Computed values

Calculations on monoclinic benzene (C6H6) (ε_biax = +3% in the (001) plane) with r2SCAN+D3(BJ) yield a calculated band gap of 4.51 eV.
With HSE06+D3, we obtain for F in Cmce a calculated band gap of 6.44 eV.